{"compound": "HfB₂ (hafnium diboride)", "space_group": "P6/mmm, hexagonal", "system": "F bound to the B vacancy, F coordination: 3 Hf + 4 B", "method": "r²SCAN", "nearest F–Hf separation [Å]": 2.01, "nearest F–B separation [Å]": 2.34, "F offset from the closest perfect-lattice B position (a vacancy) [Å]": 1.11}